Computed values

Crystal	Symmetry	Case	Method	Remark	Result
β-HNiZr	Cmcm, orthorhombic	r2SCAN structure, axes a < c < b	HSE06 + Boltzmann transport with a constant mean free path	the same calculation in r2SCAN missed its lab check; so anisotropic that a polycrystal's value can lie far from the mean	low-field Hall coefficient R0 for H ∥ a at T = 295 K 0.111 ×10⁻¹⁰ m³/C; ordinary RH at 295 K (H ∥ b, low-field limit, negative if electron-like) 0.381 ×10⁻¹⁰ m³/C; low-field ordinary Hall coefficient RH at 295 K for B ∥ c 1.67 ×10⁻¹⁰ m³/C; direction-averaged initial slope dρ_H/dB of the ordinary Hall resistivity at 295 K (negative if electron-like) 0.719 ×10⁻¹⁰ m³/C
4-atom gold nucleus on α-cristobalite SiO2(101) bearing 4.9 single (non-geminal) silanols per nm²	-	unreacted with the surface	r²SCAN+rVV10	this method missed its lab check; may include a change of the surface itself	energy of the heaped or upright form less the flat-lying form -0.19 eV
zinc-blende AlP	F-43m	Ge on P's site	HSE06	-	d_min(Ge–Al), q = +1 2.46 Å; Ge dopant offset from the lattice site at q = +1 0.11 Å; d_min(Ge–Al), q = 0 2.41 Å; Ge dopant offset from the lattice site at q = 0 0.10 Å
alpha-Al2O3	R-3c	Sb on Al's site, neutral	PBEsol (partly with r²SCAN force constants) + T-matrix	not checked against measurements	resonance frequency for phonon scattering 3.6 THz
interstitial O in amorphous In-Zn oxide (In:Zn = 2:1)	-	at a site where it rests at charge 0 as a peroxide ion, with O bonded to Zn at 1.96 Å, In at 2.20 Å, In at 2.56 Å, and O bonded to Zn at 2.03 Å, In at 2.23 Å	r2SCAN	a learned potential made the glass; not checked against measurements, and a related check on crystals missed; the RPA puts such levels lower in energy; one site in one model	(0/2−) CTL below the CBM 0.27 eV
amorphous gallium-zinc oxide (5:1 Ga:Zn)	-	Zn atom (bonded to 4 O at 1.86 to 2.06 Å), defect-free, quenched sample 2	r²SCAN with semicore states	such values missed their lab check; a learned potential made the glass	⁶⁷Zn quadrupole coupling constant (C_Q) 24.6 MHz
amorphous In-Ga oxide (In:Ga = 1:1)	-	hydroxyl's O at interstitial H (charge +1)	r²SCAN with a full core hole	such values missed their lab check; a learned potential made the glass; some sites include a lasting rearrangement of the glass	O K-edge XAS center-of-mass shift vs. the same atom with no defect (avg. of 16 sites) 1.04 eV; defect-induced shift of the O K-edge XAS centroid for the same atom (lowest of 16 sites) 0.68 eV; defect-induced shift of the O K-edge XAS centroid for the same atom (highest of 16 sites) 1.36 eV; spread (1 s.d.) of the shift in the centre of gravity of the O K-edge absorption among 16 sites 0.21 eV; shift of the centroid of the O K-edge absorption (relative to the same atom without the defect, mean over the 3 sites where it's bonded to 2 In) 1.00 eV; shift in the centre of gravity of the O K-edge absorption with respect to the same atom in the absence of the defect, mean across the 5 sites with 2 In and 1 Ga bonded neighbours 1.06 eV
amorphous InGaZnO_x (In/Ga/Zn molar ratio 2/2/1)	-	In atom (with a share of the trapped electrons; neighbours O at 2.11, 2.21, 2.27 and 2.27 Å; nearest metal Ga at 2.58 Å; 4.55 Å from the defect) at interstitial H (charge -1; as a hydroxyl; nearest metals Zn at 2.4 Å, Ga at 2.5 Å, In at 2.5 Å, In at 3.0 Å and Ga at 3.2 Å)	r²SCAN ΔSCF	not checked against measurements; a learned potential made the glass; it may ionize in a larger cell; metals trap two of the electrons, and in HSE06 such forms are almost never as stable as charge +1; without the cell's charged background, about 0.2 eV higher per unit of positive charge	indium 3d core-level binding energy minus its mean value in the film without defects -0.56 eV
the gas-phase reaction Mo(O)HF2 → MoOF + HF	-	-	transition-state theory on r²SCAN-D4//ωB97M-V	not checked against measurements; the saddle lies below the separated products; the products need a change of spin	base-10 logarithm of the high-pressure limiting rate constant (in s⁻¹) at 200 °C -12.3; base-10 logarithm of the high-pressure limiting rate constant (in s⁻¹) at 300 °C -7.8; base-10 logarithm of the high-pressure limiting rate constant (in s⁻¹) at 400 °C -4.6
e + SiOFBr → F + SiOBr+ + 2e (dissociative ionization, gas phase)	-	-	ωB97M-V//ωB97X-D3(BJ)	not checked against measurements	thermodynamic threshold (T = 0 K) 15.10 eV
Ga vacancy near the interface of Al2O3 on GaN(0001)	-	1.6 Å into the GaN from interface 2, the N face, (000-1), of GaN against Al2O3, at a site bonded to 4 N	HSE06	one site in one model; the defect moves or rebonds away from this site; this method missed its lab check; includes rebonding	mass-weighted atomic displacement on charge capture or emission, ΔQ (+2/-1) 11.6 amu^½ Å
CH3CH2CHC/Ru(10-11)	-	-	r²SCAN+rVV10//rev-vdW-DF2	the same calculation in rev-vdW-DF2 missed its lab check	E_f (vs. CH4(g), H2(g)) 2.36 eV
ZnTe	F-43m	interstitial Cl	HSE06	a lower state may be missing; spin-orbit coupling matters here, and is left out; this method missed its lab check	(+/−) CTL above the VBM 0.88 eV; (+/−) CTL below the CBM 1.44 eV
O-site F dopant in amorphous InGaZnO (In/Ga/Zn = 1/1/2)	-	mean over 4 sites with 2 Ga + 1 Zn around the replaced O	HSE06	a learned potential made the glass; not checked against measurements	energy of the oxygen vacancy filling reaction with half a molecule of F2 (defect charge 0 unfilled and +1 filled, Fermi level at the conduction band minimum, negative if favoured) -4.17 eV
amorphous InGaZnO_x (In/Ga/Zn molar ratio 1/2/1)	-	O vacancy (charge +1; the missing O was bonded to 1 In, 2 Ga and 1 Zn; nearest metals Ga at 1.8 Å, Zn at 2.3 Å, Ga at 2.4 Å, In at 2.5 Å and Ga at 3.6 Å)	LAK on r²SCAN geometries	not checked against measurements; a learned potential made the glass; this form is never the stable one in HSE06	rms width of the whole ESR spectrum from In, Ga and H hyperfine coupling 86.1 mT; square root of the second central moment of the full EPR spectrum due to In, Ga and H hyperfine interactions without the nucleus contributing most 7.8 mT; effective fraction of the ~170-atom cell over which the spin is delocalised (participation ratio) 0.035
Heusler AlNbNi2	-	-	r2SCAN	not checked against measurements; the lattice has imaginary phonons at 295 K in one or more functionals	product of bulk resistivity and electron mean free path, ρ₀λ, for constant mean free path 12.6 ×10⁻¹⁶ Ω m²
w-aluminium nitride	-	gold-for-aluminum substitution	HSE06	-	FWHM at 300 K of the luminescence from electron capture by a centre of charge -1 0.57 eV
freestanding anatase (I41/amd) TiO2 (110) slab with 12 cation layers	-	bare	HSE06 on r²SCAN+rVV10 geometries	this method missed its lab check; the k-mesh can miss a band edge	IE from the bulk valence band edge (two-face mean) 8.02 eV
amorphous Ta2O5 with 4.7 OH/nm²	-	bis(ethylcyclopentadienyl)ruthenium adsorbed on a full inhibitor layer of aniline (bound by aniline + OH* → C6H6N* + H2O; 3.9 per nm²), less one molecule per cell,, 1.27 nm² cell	transition-state theory on rev-vdW-DF2//r²SCAN+rVV10	not checked against measurements; crowded by its periodic images; one patch of a glass that a learned potential made; the slab has a lower form; with estimated vibrations	Arrhenius parameter Ea of molecular desorption at 250 °C 0.55 eV; decadic logarithm of the molecular desorption rate constant in s⁻¹ at 150 °C 11.7; decadic logarithm of the molecular desorption rate constant in s⁻¹ at 250 °C 13.0
Ir	Fm-3m	interstitial O at the 1/2⟨110⟩ edge dislocation, Burgers vector 1/2⟨110⟩, line along ⟨112⟩, glide plane (111), one defect per 9.4 Å of line	RPBE on PBEsol geometries	the same calculation in r2SCAN missed its lab check in other metals	defect–dislocation binding energy, positive for attraction 2.01 eV
CCCHCHCHCHCHO* dissociation to CHCHCHCHCHCC* + O* at the (111) surface of copper	-	-	optB88-vdW//rev-vdW-DF2	not checked against measurements	reaction energy with each species adsorbed separately 0.81 eV
rutile TiO2 with 1 Be for Ti and 2 Sb for Ti in 8 formula units	-	lowest arrangement found, stress-free, space group P1	r²SCAN+rVV10	not checked against measurements; the rutile cell is partly reconstructed	max. O displacement from ideal site 0.27 Å
reaction of adsorbed AlI with adsorbed H to give adsorbed Al and adsorbed HI on the Al/Co-terminated (110) surface of CoAl	-	-	harmonic transition-state theory on RPBE//rev-vdW-DF2	no saddle, and the path may rise further	log10 k_fwd (s⁻¹ per site, unit coverages) at 200 °C -12.0; log10 k_fwd (s⁻¹ per site, unit coverages) at 300 °C -7.5; log10 k_fwd (s⁻¹ per site, unit coverages) at 400 °C -4.3
wurtzite ZnO	P63mc	As on O's site, neutral, 1 unpaired electron, 1e20 defects/cm³, averaged over directions	PBEsol (partly with r²SCAN force constants) + T-matrix and Boltzmann transport	the same calculation in r2SCAN missed its lab check; leaves out scattering by the defect's spin or reorientation; sensitive to a small gap between the defect's levels	lattice thermal conductivity κL at 300 K for a boundary mean free path of 20 nm 7.87 W/mK; lattice thermal conductivity κL at 300 K for a boundary mean free path of 100 nm 12.7 W/mK; lattice thermal conductivity κL at 300 K for a boundary mean free path of 1000 nm 17.5 W/mK